Simulation summary

crystal	case	functional	remark	forward activation energy [eV]	backward barrier [eV]	reaction energy [eV]
O vacancy close to an interface in the HfO2:Al/SiO2/Si(001) stack	0.8 Å into the amorphous SiO2 from interface 2, the first interface of SiO2 with HfO2, total charge 0, reaction: Si-Si + a free H atom → Si• + H-Si, or a bridge of H	HSE	one path at one site in one model; may include a change elsewhere in the stack; not checked against measurements	0.04	0.95	-0.90